Calculated properties

[MACE-MPA-0 (machine-learned potential)] MgTaZn2 (Fm-3m, No. 225): energy of formation = 0.19 eV per atom
[r2SCAN meta-GGA] MgCd4S2Se3 (Imm2), +1.5% biaxial strain in the (001) plane: volume = 27.0 Å³ per atom
[DD-RSH-CAM] NaCa2PO (P4/mmm, No. 123): calculated smallest direct gap = 2.049 eV
[DFT (PBEsol)] Rb2Cu2SSe (Amm2, No. 38): lowest optical phonon at the zone centre (negative if imaginary) = 30.80 cm⁻¹, mean electronic relative permittivity = 4.543, long-wavelength refractive index (mean over directions) = 2.131
[r2SCAN meta-GGA] Hf5Ni3 (P4/mmm, No. 123): lowest optical phonon at the zone centre (negative if imaginary) = 36.86 cm⁻¹
[DFT (PBEsol)] HfPt3Zr4N2 (Fmmm, No. 69): density of states within about 0.2 eV of the Fermi level = 0.828 states/eV per atom
[r2SCAN meta-GGA] InAl3PSb3 (Pmm2, No. 25) (remark: without LO-TO splitting): top optical phonon = 373 cm⁻¹
[PET-OMAD-S (machine-learned potential)] Al4PAs3 (R3m, No. 160), +2% biaxial strain parallel to (0001): volume = 22.9 Å³ per atom